Simulation summary

compound & symmetry & method & result \\
\hline
HfNbNi$_{6}$ & P-6m2, No. 187 & r²SCAN & shortest Ni–Ni distance 2.44 angstrom; Hf–Ni nearest-neighbor distance 2.58 angstrom; Nb–Ni nearest-neighbor distance 2.58 angstrom \\
CuPd$_{2}$Se$_{2}$ & Ibam, No. 72 & r²SCAN & shortest Cu–Cu distance 2.45 angstrom; Cu–Se nearest-neighbor distance 2.49 angstrom; Pd–Se nearest-neighbor distance 2.51 angstrom \\
Y$_{3}$Ag$_{4}$AlS$_{8}$ & C2/m, No. 12 & r2SCAN+rVV10 & Al–S nearest-neighbor distance 2.41 angstrom; Ag–S nearest-neighbor distance 2.51 angstrom; Y–S nearest-neighbor distance 2.69 angstrom \\
Ti$_{4}$CrC$_{5}$ & R-3m, No. 166 & r²SCAN & Cr–C nearest-neighbor distance 2.09 angstrom; Ti–C nearest-neighbor distance 2.15 angstrom \\
BaLaSb$_{2}$S$_{6}$ & P2$_{1}$/c, No. 14 & r2SCAN+rVV10 & shortest S–S distance 2.12 angstrom; Sb–S nearest-neighbor distance 2.46 angstrom; La–S nearest-neighbor distance 2.93 angstrom; Ba–S nearest-neighbor distance 3.15 angstrom \\
Ba$_{2}$LaTe$_{3}$ & C2/m, No. 12 & r2SCAN+rVV10 & La–Te nearest-neighbor distance 3.28 angstrom; Ba–Te nearest-neighbor distance 3.40 angstrom \\
Mg(XeF$_{2}$)$_{2}$(AsF$_{6}$)$_{2}$ & Pbam, No. 55 & r2SCAN+rVV10 & As–F nearest-neighbor distance 1.71 angstrom; Mg–F nearest-neighbor distance 1.92 angstrom; Xe–F nearest-neighbor distance 1.95 angstrom \\
Sc$_{2}$(SO$_{3}$)$_{3}$ & P6$_{3}$/m, No. 176 & r²SCAN & S–O nearest-neighbor distance 1.52 angstrom; Sc–O nearest-neighbor distance 2.02 angstrom \\
ScRh$_{3}$Si$_{7}$ & R-3c, No. 167 & r²SCAN & Rh–Si nearest-neighbor distance 2.42 angstrom; Sc–Rh nearest-neighbor distance 3.03 angstrom \\
LiNd2FeO6 & R-3 & r2SCAN+U & Fe–O nearest-neighbor distance 1.84 angstrom; Li–O nearest-neighbor distance 2.01 angstrom; Nd–O nearest-neighbor distance 2.38 angstrom \\
Y4Ag3Al & P4/mmm & r²SCAN & Y–Ag nearest-neighbor distance 3.13 angstrom; Y–Al nearest-neighbor distance 3.14 angstrom \\
Mo$_{2}$AlSi$_{3}$ & P4mm, No. 99 & r²SCAN & Mo–Si nearest-neighbor distance 2.57 angstrom; Al–Si nearest-neighbor distance 2.65 angstrom \\
TiNb6V & Cmmm & r²SCAN & Nb–V nearest-neighbor distance 2.78 angstrom; shortest Nb–Nb distance 2.81 angstrom; Ti–Nb nearest-neighbor distance 2.85 angstrom \\
Li2UTiS4 & P2/m & r²SCAN & Ti–S nearest-neighbor distance 2.58 angstrom; Li–S nearest-neighbor distance 2.61 angstrom; U–S nearest-neighbor distance 2.68 angstrom \\
GaZr$_{4}$N$_{2}$S & P-6m2, No. 187 & r²SCAN & Zr–N nearest-neighbor distance 2.26 angstrom; Zr–S nearest-neighbor distance 2.65 angstrom; Ga–Zr nearest-neighbor distance 2.92 angstrom \\
Sc$_{3}$Au$_{4}$Sn$_{4}$ & Immm, No. 71 & r²SCAN & Au–Sn nearest-neighbor distance 2.65 angstrom; Sc–Sn nearest-neighbor distance 3.05 angstrom; Sc–Au nearest-neighbor distance 3.06 angstrom \\
C$_{10}$H$_{20}$O$_{7}$ & P-1, No. 2 & r2SCAN+rVV10 & H–O nearest-neighbor distance 0.97 angstrom; C–H nearest-neighbor distance 1.09 angstrom; C–O nearest-neighbor distance 1.43 angstrom \\
La5RhIn2 & Pbam & r²SCAN & La–Rh nearest-neighbor distance 2.73 angstrom; La–In nearest-neighbor distance 3.33 angstrom \\
Ti$_{4}$C$_{2}$Se & Cmcm, No. 63 & r²SCAN & Ti–C nearest-neighbor distance 2.11 angstrom; Ti–Se nearest-neighbor distance 2.53 angstrom \\
VWO$_{4}$ & Pbcn, No. 60 & r2SCAN+U & W–O nearest-neighbor distance 1.91 angstrom; V–O nearest-neighbor distance 1.97 angstrom \\
Sr$_{4}$N$_{2}$ClF & R-3m, No. 166 & r²SCAN & Sr–N nearest-neighbor distance 2.59 angstrom; Sr–F nearest-neighbor distance 2.77 angstrom; Sr–Cl nearest-neighbor distance 3.12 angstrom \\
SrZnIn$_{3}$ & Cmcm, No. 63 & r²SCAN & Zn–In nearest-neighbor distance 2.62 angstrom; Sr–In nearest-neighbor distance 3.49 angstrom \\
TiCoPd & C2/m, No. 12 & r²SCAN & shortest Co–Co distance 2.45 angstrom; Ti–Co nearest-neighbor distance 2.50 angstrom; Ti–Pd nearest-neighbor distance 2.67 angstrom \\
Ba$_{3}$PtIn & C2/m, No. 12 & r²SCAN & Ba–Pt nearest-neighbor distance 3.11 angstrom; Ba–In nearest-neighbor distance 3.55 angstrom \\